Formula, Space group, Case, Method, Result
tetragonal Be4As2S, P-4m2, -, r²SCAN+rVV10, volume per atom 15 Å3/atom
half-Heusler TiIrSb, F-43m, -, DFT (r2SCAN), E_f -0.9 eV/atom
monoclinic Mg3MoN4, P2/c, -, DFT (r2SCAN), volume per atom 10 Å3/atom
(10-12)-oriented hexagonal YCoSi surface, P63/mmc, -, DFT (r2SCAN), surface energy σ 1.4 J/m2
triclinic CoCO3F, P-1, -, r²SCAN+U+rVV10, volume per atom 11 Å3/atom
tetragonal Fe4CoNiPd2Al8, P4/mmm, -, PBEsol+DMFT at 600 K with a fixed double counting, "spectral weight on magnetic ions normalised to the total at the poorer edge of the DMFT energy gap, assigned 0 if there is no gap or a broad band sets it 0.00 %"
GdCuZn2Cr8S16, R3m, -, DFT (r2SCAN), crystallographic density D_x 4.11 g/cm^3; decomposition energy (negative if stable) 36 meV atom⁻¹; cohesive energy E_c 4.17 eV/atom
orthorhombic NbCrSn4, F222, "double counting: fixed, bands: pbesol, kelvin: 600", "PBEsol+DMFT at 600 K with a fixed double counting, paramagnetic", "charge gap of the paramagnetic DMFT solution 0.0 eV; DMFT mass enhancement 1.95; Sommerfeld coefficient γ per formula unit from DMFT 20.8 mJ/(mol K²); DMFT long-time local moment along one axis in the paramagnetic state, maximum over sites 1.41 μ_B; largest unscreened (instantaneous) local moment along one axis within DMFT 2.46 μ_B"
LuRu2Sn, Fm-3m, (311) surface, DFT (r2SCAN), surface energy σ 1.8 J/m2
NaLi12Ni4CuN6, P-3m1, -, DFT (r2SCAN), largest atomic magnetic moment 0.67 μ_B; μ_0M 0.00 T; FM stabilisation energy against the most favourable competing order -26 meV per magnetic atom
cubic TiMn2, Fd-3m, spin-unpolarized, DFT (r2SCAN), crystallographic density D_x 7.05 g/cm^3; cohesive energy E_c 3.67 eV/atom; Fermi-level density of states 1.672 per eV per atom
monoclinic Zr2(PO2F2)2(PO3F)(PO4)F, P21/m, -, hybrid DFT (HSE06), calculated direct gap E_g^dir 6.37 eV
YMo4N5, P2/c, -, DFT (r2SCAN), E_f -0.7 eV/atom
RbCuFe2Se4, P31, -, HSEsol, magnetization M 0.0 μB/atom
tetragonal boron thiophosphate, P-42c, -, rev-vdW-DF2, E_f -0.3 eV/atom
monoclinic MgZrSe3, P21/m, -, r²SCAN+rVV10, calculated direct gap E_g^dir 0.65 eV